- Sn2Zn2TeSSe2 in P3m1, 1 + 1 superlattice: r2SCAN+rVV10 formation energy -0.43 eV/atom
- Ga₂ZnIr₄Fe in #123: HSE06 (remark: doubtful: it includes the strain energy of another functional's geometry) formation energy -0.55 eV/atom